First-principles data

Crystal	Case	Functional	Remark	Change in specific resistance relative to the clean grain boundary [fΩ m²]	Resistance–area product (RA) [fΩ m²]	Average electron reflection coefficient [%]	Landauer conductance per unit area [×10¹⁵ S/m²]
interstitial B at the Σ3 (112)[1-10] symmetric tilt grain boundary in CsCl-type RuAl	1.15 solute atoms per nm²	r2SCAN + Landauer transport	this method missed its lab check on pure metals' clean boundaries; may not be converged	0.030	0.685	48.3	0.7045
Zn at the Σ3 (112)[1-10] coherent twin boundary in bcc Mo	Mo-site substitution, solute areal density 1.37 nm⁻²	PBEsol + Landauer transport	the same calculation in r2SCAN missed its lab check on pure metals' clean boundaries; may not be converged	0.062	0.710	46.8	0.6595
Zn substituting for Al at the Σ3 (112)[1-10] symmetric tilt grain boundary in CsCl-type NiAl	GB solute coverage = 4.98 atoms nm⁻²	LAK + Landauer transport	the same calculation in r2SCAN missed its lab check on pure metals' clean boundaries; may not be converged	0.052	0.358	27.3	0.7611
Cl segregated to the Σ75 (3 -4 0)/(2 -11 10) asymmetric grain boundary (52.2°) in fcc Cu	lowest configuration found in the search, areal density 8.34 solute atoms/nm²	LAK + Landauer transport	the same calculation in r2SCAN missed its lab check on pure metals' clean boundaries; the solute changed the boundary's structure	1.433	1.63	65.6	0.4013
Cl impurity at the hcp Ru (10-11)[1-210] symmetric tilt GB	Ru-site substitution, solute areal density 1.52 nm⁻²	LAK + Landauer transport	the same calculation in r2SCAN missed its lab check on pure metals' clean boundaries; may not be converged	0.175	0.463	43.0	0.9283
Zn at the Σ5 (210)[001] symmetric tilt grain boundary of Rh (fcc)	Rh-site substitution, solute areal density 1.24 nm⁻²	r2SCAN + Landauer transport	this method missed its lab check on pure metals' clean boundaries; may not be converged	0.069	0.378	47.1	1.246